First-principles data

Within rev-vdW-DF2, magnesium on the titanium site in titanium monosulphide [No. 194] (on 1 of 18 sublattice sites) (remark: doubtful: it includes the strain energy of another functional's geometry) is found to have a substitution energy of 1.68 eV. Iodine on the tellurium site (next to 3 Ca and 3 Sr) in SrCa2Te3 [No. 164] (on 1 of 12 sublattice sites) was studied in DFT (PBEsol), where its substitution energy equals 0.50 eV.